Calculated properties

With LDA on r2SCAN+rVV10 geometries, we obtain for a substrate-free HfO2 film 6 cation layers thick, cut parallel to the (001) plane of the tetragonal P42/nmc crystal (indexed with a = 3.6 Å, b = 3.6 Å, c = 5.2 Å, 1 × (O → NH) per 25 Å² on each surface) (remark: not checked against measurements; the bare film is only metastable; it may have no barrier to the lower form; only metastable) a surface functionalization energy per O replaced by NH (from the bare film, reactant NH3, byproduct H2O, negative if downhill) of 0.894 eV.
With r2SCAN+rVV10, we obtain for a vacuum-separated ZrO2 (101) slab containing 6 cation planes and constructed from the non-centrosymmetric orthorhombic structure (space group Pca2_1) (spontaneous polarization along c, positive termination takes up 1 OH⁻ and negative termination 1 H⁺, both per 37 Å²) (remark: not checked against measurements; the bare film is only metastable) a reaction energy relative to the bare film per pair of charges added to the surfaces, with uptake of H2O (negative if favorable) of -3.028 eV.
With r2SCAN on r2SCAN+rVV10 geometries, we obtain for a free-standing (101) film of 8 cation layers cut from polar orthorhombic (Pca21) Hf0.5Zr0.5O2 (polar axis c, Hf and Zr in alternate planes, 1×2 cell, with 3 × (F⁻ added on the positive face and O replaced by F on the negative face) per 74 Å² cell) (remark: not checked against measurements; includes the effect of the field from its faces' net charge; the bare film is only metastable) an energy change relative to the clean slab per surface charge pair added, with HF uptake and H2O release (negative if favourable) of -3.418 eV.